Ge replacing In (GeIn) in CuIn2O4 (I41/amd, #141) (sublattice concentration 1/8) was studied in r²SCAN, where its mean density of states in a window of roughly ±0.4 eV centred on E_F equals 0.307 states/eV per atom, its spin polarization P close to the Fermi level equals -97.52 %, its net spin magnetic moment per cell equals 3 μ_B and its highest spin moment of any atom equals 0.554 μ_B.
A neutral Sn-on-Ge antisite (SnGe) (next to 1 Si and 3 Sn) in Ge3Si2Sn (P3m1, #156) (cell size N_atoms = 24) was studied in GGA-PBEsol, where its mean density of states in a window of roughly ±0.4 eV centred on E_F equals 0.125 states/eV per atom.
MoVSeTe3 (P3m1) was studied in rev-vdW-DF2, where its mean density of states in a window of roughly ±0.4 eV centred on E_F equals 0.360 states/eV per atom, its spin polarization P close to the Fermi level equals -17.90 % and its highest spin moment of any atom equals 0.798 μ_B.
A neutral vacant P site (VP) (next to 6 Y) in P4TlY3 (Pm-3m, #221) (cell size N_atoms = 32) was studied in GGA-PBEsol, where its mean density of states in a window of roughly ±0.4 eV centred on E_F equals 0.331 states/eV per atom.
Within r²SCAN, a neutral vacant Ti site (VTi) in CTi (P63/mmc, #194) (cell size N_atoms = 32) is found to have a mean density of states in a window of roughly ±0.4 eV centred on E_F of 0.230 states/eV per atom.
P substituting for N (site 1 of 2) in Hf4N3 (I4/mmm) (6.67% P) was studied in GGA-PBE, where its mean density of states in a window of roughly ±0.4 eV centred on E_F equals 0.451 states/eV per atom.
Within LAK, delafossite PdCoO2 (R-3m) is found to have a mean density of states in a window of roughly ±0.4 eV centred on E_F of 0.179 states/eV per atom.
Within GGA-PBE, Ge2Si2TiZr (P2, #3) is found to have a mean density of states in a window of roughly ±0.4 eV centred on E_F of 0.362 states/eV per atom.